First-principles data

formula  space group  case  method  remark  result
NbAl₃ (niobium trialuminide)  I4/mmm  V_Nb–P complex, P coordination: 8 Al, incl. E_f(V_Nb) vs. elemental Nb, P source: PH₃, H₂ released  r2SCAN  not checked against measurements  E_sol (no ZPE) 3.24 eV; ZPE-corrected solution energy 3.05 eV
WN (tungsten mononitride)  Pm3̄m  interstitial Fe  RPBE on r2SCAN geometries  not checked against measurements  Fe defect formation energy (reference: elemental bulk Fe) 0.77 eV
MoC (molybdenum monocarbide)  P6̄m2  substitutional Pd on the Mo site  r2SCAN  not checked against measurements  defect formation energy of dissolved Pd, chemical potentials fixed by bulk Pd and bulk Mo 3.30 eV
single interstitial Zn atom in a-La₂Si₂O₇  -  in charge state +2, EF = (E_VBM + E_CBM)/2, averaged over the most favourable site per cell  r2SCAN+rVV10 on r2SCAN geometries  not checked against measurements; a learned potential made the glass  formation energy in the Zn-rich limit (bulk Zn reference) -0.84 eV; E_sol vs. isolated Zn atom -2.53 eV
amorphous TiSi2O6  -  one CO2 molecule, at one cell's lowest site, centred 3.05 Å from the nearest atom of the undisturbed glass, closest contact O to O 3.04 Å  r2SCAN+rVV10  not checked against measurements; a learned potential made the glass; for the intact gas, which may also react with the glass  binding energy of the dissolved species in the host (free gas as zero, negative if bound) -0.52 eV; ZPE correction to the solution energy 0.02 eV
NiSi₂ (nickel disilicide)  Fm3̄m  substitutional La on the Si site  RPBE on r2SCAN geometries  not checked against measurements  defect formation energy of dissolved La, chemical potentials fixed by bulk La and bulk Si 2.53 eV
TiSi2  Cmcm  Co on Si's site, the lowest of the inequivalent sites, rich limits set by the pure elements or spontaneous vacancies, ignoring other compounds  RPBE on r2SCAN geometries  not checked against measurements  dissolution energy of Co from bulk Co (Ti-rich) -0.91 eV; dissolution energy of Co from bulk Co (Si-rich) -0.23 eV
added Be atom in a-SiN:H (H content 20 at.%)  -  charge state 0, averaged over the lowest-energy site in each cell  r2SCAN+rVV10 on r2SCAN geometries  not checked against measurements; the glass is a bond-switching model; the glass settled further in some cells; the guest binds to a flaw of the glass in some cells  formation energy in the Be-rich limit (bulk Be reference) -1.48 eV; E_sol vs. isolated Be atom -5.36 eV